Computed values

formula  symmetry  method  lowest zone-center optical phonon frequency (negative if imaginary) [1/cm]  mean phonon thermal conductivity κ<sub>ph</sub> at a temperature of 300 K [W/mK]  lattice thermal conductivity κ<sub>⊥</sub> (normal to c) at room temperature [W/mK]  κ<sub>L</sub>,c(300 K) [W/mK]  mean κ<sub>lat</sub> of the monoisotopic crystal at room temperature [W/mK]
CsLiZnS<sub>2</sub>  I-4m2  r2SCAN  63.58  2.943  3.561  1.708  2.995